PBEsol run on Ce2HfO6 (Immm), +3% uniaxial strain along [100], other dimensions held (remark: doubtful) finished: electron band mass = 5.96 m_0
PBE run on orthorhombic ordered Zr0.25Ti0.75O2 (C222, #21), under biaxial strain of +1.6% in the (010) plane finished: electron band mass = 0.67 m_0
PBEsol run on monoclinic In7AlP7As (Pm, #6) finished: electron band mass = 0.06 m_0
PBE run on monoclinic LuScO3 (lutetium scandium oxide) (P2/m, #10) finished: electron band mass = 1.02 m_0
PBE run on monoclinic Al7P4As3 (Cm, #8) (remark: doubtful) finished: electron band mass = 0.32 m_0
PBE run on cubic NaAg3I4 (P-43m, #215) finished: electron band mass = 0.22 m_0
PBE+D3(BJ) run on trigonal WMo3S7Se (P3m1, #156), under biaxial strain of -1% in the (0001) plane finished: electron band mass = 0.63 m_0
PBE run on beta-caesium lead triiodide finished: electron band mass = 0.20 m_0
PBE run on monoclinic aluminum orthoniobate (C2/m, #12), -0.5% strain applied along the [001] axis finished: electron band mass = 1.28 m_0
PBE run on GeSb2STe3, sheet, +3% uniaxial strain in its plane, at right angles to a shortest lattice vector finished: electron band mass = 0.14 m_0
PBE run on Sn3GeO8 (Cmmm), -1% uniaxial strain along [010] finished: electron band mass = 0.16 m_0
PBE+D3(BJ) run on monoclinic In3AlB2P6 (Cm, #8) (remark: doubtful) finished: electron band mass = 0.35 m_0
r²SCAN run on α-divanadium pentoxide, under biaxial strain of -3.6% in the (001) plane (remark: doubtful) finished: electron band mass = 3.79 m_0
SCAN run on tetragonal CrO (chromous oxide) (P42/mmc, #131) finished: electron band mass = 0.86 m_0
GLLB-SC run on trigonal Zn3STe2 (P3m1, #156) finished: electron band mass = 0.16 m_0
PBEsol run on Hf2ZrSiO8 (I-4m2) finished: electron band mass = 0.57 m_0